Calculated properties

formula, space group, case, theory, remark, result
YLa3O6, Ia-3, Mg_{La} center, HSE06, further charges may be stable, transition level above valence band (+2/+1) 0.95 eV; transition level below conduction band (+2/+1) 3.59 eV; transition level above valence band (+1/-1) 1.21 eV; transition level below conduction band (+1/-1) 3.32 eV
MgZn2As2O8, P21/c, V_{Mg} center, r²SCAN with HSE06 band edges, further charges may be stable, zero phonon line (electron capture at charge -1) 2.57 eV; relaxation energy (electron capture at charge -1) 1.33 eV; mean phonon energy (electron capture at charge -1) 58 meV; lower bound on the Huang Rhys factor (electron capture at charge -1) 22.8; classical barrier to nonradiative capture (electron capture at charge -1) 0.29 eV; emission peak if radiative (electron capture at charge -1) 1.23 eV
CePt4In, F-43m, "(111) surface, ending in half a plane of In over 3 Pt", r²SCAN, -, work function 4.4 eV
B2AsP, P-4m2, O on As's site, r²SCAN with HSE06 band edges, -, transition level above valence band (+1/0) 0.34 eV; transition level below conduction band (+1/0) 1.46 eV; transition level above valence band (0/-1) 1.36 eV; transition level below conduction band (0/-1) 0.44 eV
orthorhombic diantimony trisulfide, -, "Cr_{Sb} center, Wyck. 4c, x/a = 0.35, y/b = 0.25, z/c = 0.96", r²SCAN+rVV10 with HSE06 band edges, -, unpaired electrons (charge 0) 3; unpaired electrons (charge -1) 4
SnCs2Se2S, C2/m, "neutral V_{S} center, S-rich", r²SCAN+rVV10, -, unrelaxed formation energy 2.57 eV; change of net moment 0.0 μB
KNaSmTaO5, P4/nmm, "N on O's site, site 2c at 0.25 0.25 0.96, in the growth that favours it most", r²SCAN with HSE06 band edges, -, formation energy with Fermi level in mid gap 1.56 eV
wurtzite AlN, P63mc, Ti on Al's site next to interstitial H, HSE06, -, binding energy (positive if they attract) (Fermi level at the valence band's top) -0.59 eV; binding energy (positive if they attract) (Fermi level at mid-gap) 0.46 eV; binding energy (positive if they attract) (Fermi level at the conduction band's bottom) 0.09 eV; binding energy (positive if they attract) (between neutral defects) 2.50 eV